First-principles data

Compound	Space group	System	Functional	p-type zT_max at 600 K with κ_lat extrapolated from 300 K
BeCdGe2P4	I-4	-	derived from AMSET without the carriers' screening of phonons (r2SCAN's bands fitted to HSE06's, with spin-orbit coupling), and from the phonons' Boltzmann equation (r2SCAN+rVV10)	0.22
ordered KTe0.5Se1.5	P21/c, #14	-	derived from AMSET without the carriers' screening of phonons (r2SCAN's bands fitted to HSE06's, with spin-orbit coupling), and from the phonons' Boltzmann equation (r2SCAN+rVV10)	0.0342
Cd4Te3Se	P-43m	-	derived from AMSET without the carriers' screening of phonons (r2SCAN's bands fitted to HSE06's, with spin-orbit coupling), and from the phonons' Boltzmann equation (r2SCAN+rVV10)	0.34
Cu2CdSiSe2S2	Pmn21	temperature: 600, bands: hse06, carriers: holes, doping: 19	derived from AMSET without the carriers' screening of phonons (r2SCAN's bands fitted to HSE06's, with spin-orbit coupling), and from the phonons' Boltzmann equation (r2SCAN)	0.43